Calculated properties

V_N–H pair near the Si3N4/GaN heterointerface on the polar faces, 6.0 Å into the GaN from interface 2, the N face, (000-1), of GaN against Si3N4 by r²SCAN (remark: one site in one model; shallow levels aren't counted; the passivant doesn't stay bonded at the defect) → stable charge with the Fermi level at the VBM of GaN 2 e, stable charge with the Fermi level at the CBM of GaN 0.00 e
a Ga dangling bond (backed by three N) with added Cl near the interface of SiO2 on the polar faces of GaN, 0.6 Å into the GaN from interface 1, the Ga face, (0001), of GaN against SiO2 by HISS (remark: one site in one model; shallow levels aren't counted; a lower structure may be missing; the passivant also bonds to other atoms; the passivant doesn't stay bonded at the defect; the defect moves or rebonds away from this site) → stable charge with the Fermi level at the VBM of GaN 2 e, stable charge with the Fermi level at the CBM of GaN -1 e
Si on Ga's site with added H near the interface of Al2O3 on GaN(0001), 6.1 Å into the GaN from interface 1, the Ga face, (0001), of GaN against Al2O3 by HSE (remark: one site in one model; shallow levels aren't counted; the passivant doesn't stay bonded at the defect) → stable charge with the Fermi level at the VBM of GaN 2 e, stable charge with the Fermi level at the CBM of GaN 0.00 e
vacant Ga site near the interface of pseudomorphic Al0.5Ga0.5N on GaN(0001), 4.2 Å into the GaN from interface 2, the N face, (000-1), of GaN against Al0.5Ga0.5N, at a site bonded to 4 N by HSE (remark: one site in one model; shallow levels aren't counted; the defect moves or rebonds away from this site) → stable charge with the Fermi level at the VBM of GaN 4 e, stable charge with the Fermi level at the CBM of GaN -3 e